formula; symmetry; method; remark; result
orthorhombic HgMg3S3Te; Pmm2; DFT-PBEsol; -; frequency of the lowest Γ-point optical mode (negative values denote imaginary frequencies) 23.45 cm-1
trigonal Ti2Nb3HfN6; P3m1; PET-OMAD-S (machine-learned potential); without LO-TO splitting; top zone-centre optical mode 676 cm-1
monoclinic Ga2Na2SSe3; C2; HISS; -; "transverse sound velocity v_t of the polycrystalline aggregate 1.880 km s⁻¹; θ_D from the mean sound velocity 213.8 K"
monoclinic ScYNaKTe4; P2/m; DFT-PBEsol; -; cell volume per atom 31.5 Å3/atom